Within r²SCAN+rVV10, a single Ru adatom on monolayer h-BN under 1.5% of biaxial tension is found to have a distance to the nearest B atom (at its lowest site) of 2.29 Å, a height above the clean surface's outermost atom (at its lowest site) of 1.76 Å, a Bader charge (at its lowest site) of 0.24 e and a magnitude of its Hirshfeld spin moment (at its lowest site) of 1.85 μB.